{"formula": "V3B2", "sg": "P4/mbm", "case": "+1.6% (001) biaxial strain, out-of-plane dimension fixed", "xc": "PBEsol", "density of states within about 0.2 eV of the Fermi level [states/eV per atom]": 0.405, "energy relative to the unstrained cell [meV/atom]": 9.764, "mean in-plane stress, positive in tension [GPa]": 10.01}